First-principles data

At the RPBE level, Zn at the (20-21)[1-210] symmetric tilt grain boundary in hcp Ru (one solute atom per 0.72 nm²) (remark: the same calculation in r2SCAN missed its lab check) shows a solute segregation energy to the lowest-energy site from a substitutional site in bulk Ru (negative if bound) of -0.73 eV.